According to DFT (r2SCAN), Al1 Hf1 Mn1 (Cmcm, No. 63) has a bulk modulus B_0 of 113 GPa.
At the DFT (r2SCAN) level, CuZn2AlTe4 (I-42m) shows a bulk modulus B_0 of 53 GPa.
According to r2SCAN+rVV10, Ge1 I8 In2 (C2/m, No. 12) has a bulk modulus B_0 of 10 GPa.
According to r2SCAN+U, Ge2 Mo1 O6 (C2/c, No. 15) has a bulk modulus B_0 of 81 GPa.
According to DFT (r2SCAN), Li4 S4 Ti1 (I-42m, No. 121) has a bulk modulus B_0 of 27 GPa.
According to DFT (r2SCAN), In4GeS3 (I4/mmm) has a bulk modulus B_0 of 67 GPa.
At the DFT (r2SCAN) level, Ge4 Ti3 Zr2 (Pnma, No. 62) shows a bulk modulus B_0 of 141 GPa.
According to DFT (r2SCAN), La5 O12 Ti2 (C2/m, No. 12) has a bulk modulus B_0 of 136 GPa.
At the DFT (r2SCAN) level, A15 V₃Ge (Pm-3n, No. 223) (nonmagnetic calculation) shows a bulk modulus B_0 of 198 GPa. When V3Ge (A15, Pm-3n) is measured, the bulk modulus is 176.7 GPa (4 K, adiabatic).
According to DFT (r2SCAN), Fe3 Pt5 (Ibam, No. 72) has a bulk modulus B_0 of 224 GPa.
According to DFT (r2SCAN), Co1 Ni2 Ta1 (Amm2, No. 38) has a bulk modulus B_0 of 231 GPa.
According to DFT (r2SCAN), Ca1 Cr2 Se4 (P2/m, No. 10) has a bulk modulus B_0 of 55 GPa.
At the r2SCAN+rVV10 level, SbTe (P-3m1) shows a bulk modulus B_0 of 33 GPa.
According to DFT-PBEsol, Ga8 Ni3 Y3 (Cm, No. 8) has a bulk modulus B_0 of 98 GPa.
At the r2SCAN+U+rVV10 level, Fe₂(C₂O₄)(HPO₄)₂·2H₂O (P-1, No. 2) shows a bulk modulus B_0 of 43 GPa.
At the r2SCAN+U+rVV10 level, Cu6CrO8 (Fm-3m) shows a bulk modulus B_0 of 159 GPa.